DFT results

TbNiNpO6 (P-31c) by r2SCAN+U shifted to the HSE06 gap => refractive index at long wavelengths 2.21, electronic permittivity 4.87, refractive index at 589 nm 2.32, birefringence at long wavelengths 0.117, birefringence at 589 nm 0.145, onset of direct absorption at 1 per μm 2.56 eV
orthorhombic F1 I3 Tl4 (Immm) by r2SCAN+rVV10 => electrons per atom (filled shells, Tl 6s) 1.9, band centre from the valence band top (filled shells, Tl 6s) -4.17 eV, electrons per atom (filled shells, Tl 6p) 0.7, band centre from the valence band top (filled shells, Tl 6p) -2.61 eV, electrons per atom (filled shells, I 5p) 5.2, band centre from the valence band top (filled shells, I 5p) -1.75 eV
hexagonal Ba1 O3 Pd1 (P6₃cm) by DFT (r2SCAN) => gap slope with pressure -5.1 meV/GPa, calculated gap slope with log volume 0.39 eV, calculated least direct gap slope with log volume -0.71 eV, hydrostatic bulk modulus 75.3 GPa
hexagonal Ca1 Ga1 Si1 (P6₃/mmc) by DFT (r2SCAN) => states at the Fermi level per eV per atom of its element (Ca 3d) 0.54, states at the Fermi level per eV per atom of its element (Ga 4s) 0.035, states at the Fermi level per eV per atom of its element (Ga 4p) 0.28, states at the Fermi level per eV per atom of its element (Si 3p) 0.20